Simulation summary

Calculations on corundum-type In2O3 (R-3c) (-3% uniaxial strain parallel to [1-100]) with DFT (r2SCAN) (remark: doubtful) yield a harmonic mean of the directional hole effective masses of 1.441 m_e. Calculations on orthorhombic Al5Sb3Se3 (Pmm2) (+0.8% uniaxial strain parallel to [010]) with DFT (PBEsol) yield a conduction-band effective mass of 0.20 m_e. Calculations on orthorhombic CuAu3Ag2In4Sn2 (Fmm2) with DFT (r2SCAN) yield a volume of 22 Å^3/atom. With DFT (PBEsol), we obtain for rhombohedral Rh2Pd3 (R-3m) (under 4 GPa) a volume of 14 Å^3/atom. Calculations on K2ZrCl4Br2 (I4/m) with DD-r2SCANH yield a calculated E_gap of 6.3 eV. With r2SCAN+rVV10, we obtain for hexagonal Nb6FeSb2 (P-62m) (using the Nb6FeBi2 cell parameters) an electronic DOS in a window of about ±0.2 eV centered on the Fermi energy of 0.670 states/eV per atom. Calculations on rhombohedral ordered Hg0.4Mg0.6S0.2Se0.8 (R3m) (+2.4% uniaxial strain parallel to [0001]) with DFT (PBEsol) yield a total energy per atom referenced to zero strain of 2.737 meV per atom and a longitudinal stress in uniaxial tension (+) or compression (−) of 1.428 GPa. With DFT (PBEsol), we obtain for MnAl2B2 (P4/mbm) a volume of 10 Å^3/atom. With SevenNet-0 (machine-learned potential), we obtain for rhombohedral CsNa2Bi (R3m) an elastic stiffness c44 of 4.83 GPa, a Hill-averaged Poisson ratio of 0.256, a polycrystalline longitudinal elastic wave velocity vl of 2.220 km/s, a transverse acoustic velocity vT in polycrystalline form of 1.271 km/s and a Debye temperature from elastic constants of 117.8 K. Calculations on monoclinic Sb2O3 (P21/m) (under 8 GPa) with LDA (VWN) yield a calculated direct gap Eg,dir of 2.308 eV. Experimentally, Sb2O3 (orthorhombic, Pccn) at ambient pressure has an optical gap of 3.3 eV. With DFT-LDA, we obtain for monoclinic ZrMo2SnSe8 (P2/m) an electronic DOS in a window of about ±0.4 eV centered on the Fermi energy of 0.474 states/eV per atom. With hybrid DFT (HSE06), we obtain for Ba3As2S8 (P-3m1) (+1.5% biaxial strain in the (0001) plane) a calculated E_gap of 2.4 eV. With DFT (r2SCAN), we obtain for orthorhombic MgHg4Zn2S7 (Imm2) a volume of 24 Å^3/atom. Calculations on hexagonal Pt2Si (P63/mmc) with AM05 yield an electronic DOS in a window of about ±0.2 eV centered on the Fermi energy of 0.380 states/eV per atom. With DFT-LDA, we obtain for monoclinic ordered KSnAs0.5Sb0.25P0.25 (Cm) (remark: doubtful: it includes the strain energy of another functional's geometry) an enthalpy of formation of -0.4 eV atom⁻¹. With DFT (r2SCAN), we obtain for Rh (Fm-3m) (+2.4% uniaxial strain along [111]) a unit-cell parameter a of 3.819 Å, a mass density of 12.28 g/cm3, a mean NN distance of 2.675 Å, a min. Rh–1NN distance of 2.675 Å, a maximum first-shell bond length around rhodium of 2.726 Å and an average lateral strain of -0.453 %. Experimentally, unstrained Rh (Fm-3m) has a = 3.803 Å (296 K, X-ray diffraction). Experimentally, unstrained Rh (fcc, Fm-3m) has a density of 12.5 g/cm³ (298 K).